Calculated properties

AgCdGaTe3 (Cm), (010) facet
functional: HSE06, as a correction to r²SCAN+rVV10
ionisation energy by HSE06: 5.09 eV
electron affinity by HSE06 at the most stable face: 4.25 eV

calcium silicon nitride (I-42d), (110) facet
functional: HSE06, as a correction to r²SCAN+rVV10
remark: about 0.6 eV less on a face of like energy
ionisation energy by HSE06: 5.23 eV
electron affinity by HSE06: -0.19 eV

GaVI2Br (Pnma), (001) facet
functional: HSE06, as a correction to r²SCAN+rVV10
ionisation energy by HSE06: 5.53 eV
electron affinity by HSE06: 3.06 eV

InAlTeO6 (P-31c), (10-12) facet
functional: HSE06, as a correction to r²SCAN+rVV10
remark: about 1.0 eV less on a face of like energy
ionisation energy by HSE06: 9.21 eV
electron affinity by HSE06 at the most stable face: 5.20 eV

CsBeAl2SbTe3 (C222_1), (010) facet
functional: HSE06, as a correction to r²SCAN+rVV10
ionisation energy by HSE06: 1.52 eV
electron affinity by HSE06 at the most stable face: -0.39 eV

LiCd2InS4 (P2/m), (001) surface
functional: HSE06, as a correction to r²SCAN
ionisation energy by HSE06: 7.07 eV
electron affinity by HSE06: 4.95 eV

Dy3CdO2(BH4)2Br4F (P3), (0001) facet
functional: HSE06, as a correction to r²SCAN+rVV10
remark: 4f levels left out
ionisation energy by HSE06: 8.24 eV
electron affinity by HSE06: 3.18 eV

AlSe (P63/mmc), (0001) surface
functional: HSE06, as a correction to r²SCAN+rVV10
ionisation energy by HSE06: 5.60 eV
electron affinity by HSE06 at the most stable face: 3.98 eV

Sb8Se9S3 (P-1), (001) surface
functional: HSE06, as a correction to r²SCAN+rVV10
ionisation energy by HSE06: 5.35 eV
electron affinity by HSE06 at the most stable face: 3.90 eV

Rb3Rh2I9 (R-3c), (01-12) facet
functional: HSE06, as a correction to r²SCAN+rVV10
remark: about 0.7 eV less on a face of like energy
ionisation energy by HSE06: 6.26 eV
electron affinity by HSE06: 4.34 eV

nickel dichromate (Cmcm), (010) facet
functional: HSE06, as a correction to r²SCAN+rVV10
ionisation energy by HSE06: 9.25 eV

Cs6Mg5As4S2 (Ibam), (100) surface
functional: HSE06, as a correction to r²SCAN+rVV10
ionisation energy by HSE06: 2.02 eV
electron affinity by HSE06 at the most stable face: -0.35 eV

Li2ZnGeSe2S2 (Pmn2_1), (010) facet, against: water
functional: HSE06, as a correction to r²SCAN+rVV10
ionisation energy by HSE06: 6.25 eV
electron affinity by HSE06: 3.19 eV

BaCu2TiS4 (P222_1), (001) facet
functional: HSE06, as a correction to r²SCAN+rVV10
ionisation energy by HSE06: 3.19 eV
electron affinity by HSE06 at the most stable face: 0.99 eV

CsKAgNbS4 (C2/c), (010) facet, against: InP
functional: HSE06, as a correction to r²SCAN+rVV10
ionisation energy by HSE06: 4.99 eV
electron affinity by HSE06: 1.85 eV

RbMo2O4F5 (Imm2), (010) facet
functional: HSE06, as a correction to r²SCAN+rVV10
ionisation energy by HSE06: 10.02 eV
electron affinity by HSE06 at the most stable face: 5.48 eV